Computed values

Formula	Space group	System	Functional	Remark	me* [m₀]
Cs₂AuH₅	I4mm	(001)-plane biaxial strain: -3%	PBEsol+D4	-	0.66
C₁₂H₈AgN₅Se₃	C2	-	r²SCAN+D3(BJ)	doubtful	0.73